Calculated properties

Formula & Space group & System & Functional & Defect formation enthalpy ΔHf [eV] \\
\hline
Ba4Mg2In2Si3Ge & Fmm2 & neutral Ge-on-Mg antisite (next to 1 Ge and 2 Si), 24-atom cell, from the pure elements & MACE-MPA-0 (machine-learned potential) & -0.14 \\